- rhombohedral mercury titanium oxide (HgTiO3) in #161: DFT-r2SCAN shear elastic modulus 62 GPa, modulus of elasticity 164 GPa